Simulation summary

According to rSCAN, a nanosheet of indium(III) chloride has an electron affinity of 4.1 eV.